DFT results

- SrLaAuSeS₂ (Cmcm): r2SCAN+rVV10 (remark: elastically unstable) elastic modulus c11 117 GPa, elastic modulus c12 39.9 GPa, elastic modulus c13 21.2 GPa, elastic modulus c22 69.8 GPa, elastic modulus c23 30.0 GPa, elastic modulus c33 87.2 GPa
- Sr₄FeSbO₈ (Cmmm): r2SCAN+U elastic modulus c44 58.6 GPa, elastic modulus c55 80.3 GPa, elastic modulus c66 67.7 GPa
- Zr2Al3Si2 (C2/m): r2SCAN elastic modulus c46 -5.5 GPa
- SrCaRh2Si2 (P4mm): r2SCAN elastic modulus c11 158 GPa, elastic modulus c12 58.8 GPa, elastic modulus c13 24.9 GPa, elastic modulus c33 24.4 GPa, elastic modulus c44 33.1 GPa, elastic modulus c66 86.7 GPa
- Sr₃Ag₂Si₄ (C2/m): r2SCAN elastic modulus c11 89.5 GPa, elastic modulus c12 41.8 GPa, elastic modulus c13 38.0 GPa, elastic modulus c22 112 GPa, elastic modulus c23 43.4 GPa, elastic modulus c33 103 GPa
- V6Rh5Ir (C2/m): r2SCAN elastic modulus c46 23.4 GPa
- Cu₃Zn₄Al (C2/m): r2SCAN elastic modulus c44 85.9 GPa, elastic modulus c55 28.8 GPa, elastic modulus c66 84.5 GPa, elastic modulus c15 29.0 GPa, elastic modulus c25 -11.8 GPa, elastic modulus c35 -8.7 GPa
- YFe₂GeC (Cmcm): r2SCAN elastic modulus c11 212 GPa, elastic modulus c12 91.4 GPa, elastic modulus c13 106 GPa, elastic modulus c22 245 GPa, elastic modulus c23 58.2 GPa, elastic modulus c33 255 GPa
- BaSi₇P₁₀ (P1): r2SCAN elastic modulus c45 -6.3 GPa, elastic modulus c46 6.2 GPa, elastic modulus c56 -7.4 GPa
- Au₃Ge₂Sb₂ (C2/m): r2SCAN elastic modulus c46 3.1 GPa
- CsCe₂Cl₆ (P3̄1m): r2SCAN+U elastic modulus c11 21.0 GPa, elastic modulus c12 12.9 GPa, elastic modulus c13 7.7 GPa, elastic modulus c33 8.3 GPa, elastic modulus c44 5.2 GPa, elastic modulus c15 2.1 GPa
- Hf5Si4 (P41212): r2SCAN elastic modulus c11 287 GPa, elastic modulus c12 90.3 GPa, elastic modulus c13 88.0 GPa, elastic modulus c33 273 GPa, elastic modulus c44 87.2 GPa, elastic modulus c66 109 GPa
- H₅As₃O₁₀ (P1̄): r2SCAN+rVV10 elastic modulus c11 108 GPa, elastic modulus c12 3.5 GPa, elastic modulus c13 26.5 GPa, elastic modulus c22 68.6 GPa, elastic modulus c23 17.2 GPa, elastic modulus c33 49.7 GPa
- Pd6Ge2P (P-62m): r2SCAN elastic modulus c11 237 GPa, elastic modulus c12 153 GPa, elastic modulus c13 157 GPa, elastic modulus c33 183 GPa, elastic modulus c44 79.6 GPa
- Na₂MoO₂F₄ (P2₁/c): r2SCAN elastic modulus c46 -1.2 GPa
- Ni3Si4 (R-3m): r2SCAN elastic modulus c11 250 GPa, elastic modulus c12 176 GPa, elastic modulus c13 92.1 GPa, elastic modulus c33 352 GPa, elastic modulus c44 99.5 GPa, elastic modulus c14 14.5 GPa
- Co2Sc2O7 (I41/a): r2SCAN+U elastic modulus c11 360 GPa, elastic modulus c12 191 GPa, elastic modulus c13 138 GPa, elastic modulus c33 406 GPa, elastic modulus c44 100 GPa, elastic modulus c66 142 GPa
- HfPd2Au2 (C2/m): r2SCAN elastic modulus c11 242 GPa, elastic modulus c12 155 GPa, elastic modulus c13 124 GPa, elastic modulus c22 233 GPa, elastic modulus c23 157 GPa, elastic modulus c33 237 GPa
- double perovskite Sr₂YMoO₆: r2SCAN+U elastic modulus c11 225 GPa, elastic modulus c12 122 GPa, elastic modulus c13 96.6 GPa, elastic modulus c22 218 GPa, elastic modulus c23 86.9 GPa, elastic modulus c33 246 GPa
- Y₈RhZn₂ (C2/m): r2SCAN elastic modulus c46 4.1 GPa
- YCo2Zn5 (Immm): r2SCAN elastic modulus c44 29.6 GPa, elastic modulus c55 45.3 GPa, elastic modulus c66 55.1 GPa
- Ba₄Y₂Fe₂O₁₁ (Pmc2₁): r2SCAN+U elastic modulus c11 211 GPa, elastic modulus c12 66.5 GPa, elastic modulus c13 67.2 GPa, elastic modulus c22 152 GPa, elastic modulus c23 54.1 GPa, elastic modulus c33 183 GPa
- NaCo₂As₃O₁₀ (P1̄): r2SCAN+U elastic modulus c45 5.4 GPa, elastic modulus c46 7.2 GPa, elastic modulus c56 -2.2 GPa
- Co₂RhS₄ (Imma): r2SCAN elastic modulus c11 189 GPa, elastic modulus c12 63.7 GPa, elastic modulus c13 67.4 GPa, elastic modulus c22 178 GPa, elastic modulus c23 73.4 GPa, elastic modulus c33 178 GPa